- AgAlO₈S₂ [C2/m, No. 12]: r²SCAN+rVV10 phonon frequency ω of the strongest Raman-active mode with ω > 50 cm⁻¹ 1037 cm⁻¹, Raman efficiency of the most intense line above 50 cm⁻¹ 61.0 10⁻⁹ per cm and steradian, total Raman dS/dΩ (non-LO modes with ω > 50 cm⁻¹) 226.2 10⁻⁹ per cm and steradian, area of the dominant Raman line normalised to that of the whole spectrum 27 %, maximum zone-center phonon frequency without the nonanalytic correction 1295 cm⁻¹
- BaSiF6 [R-3m]: DFT-r2SCAN phonon frequency ω of the strongest Raman-active mode with ω > 50 cm⁻¹ 666 cm⁻¹, Raman efficiency of the most intense line above 50 cm⁻¹ 18.1 10⁻⁹ per cm and steradian, total Raman dS/dΩ (non-LO modes with ω > 50 cm⁻¹) 37.2 10⁻⁹ per cm and steradian, area of the dominant Raman line normalised to that of the whole spectrum 49 %, maximum zone-center phonon frequency without the nonanalytic correction 715 cm⁻¹